According to PET-OMAD-S (machine-learned potential), HfCu2Tl2Se4 in C2/m has a bulk modulus B0 of 44 GPa.
According to SevenNet-l3i5 (machine-learned potential), marcasite-type Bi2Pt has a bulk modulus B0 of 81 GPa.
According to MACE-MPA-0 (machine-learned potential), Cu3Co2Zr3 in P-62m has a bulk modulus B0 of 134 GPa.
At the PET-OMat-S (machine-learned potential) level, Ga2In5N7 in I-4m2 shows a bulk modulus B0 of 130 GPa.
According to DFT-r2SCAN, ZrTe in P-6m2 has a bulk modulus B0 of 100 GPa.
According to DFT-r2SCAN, TaAu3Se2S2 in Cmm2 has a bulk modulus B0 of 35 GPa.
At the PET-MAD-S 1.6 (machine-learned potential) level, SnRaNa2Se4 in I-42m shows a bulk modulus B0 of 26 GPa.
At the DFT-PBEsol level, Ti3MoCo2 in P4/mmm shows a bulk modulus B0 of 189 GPa.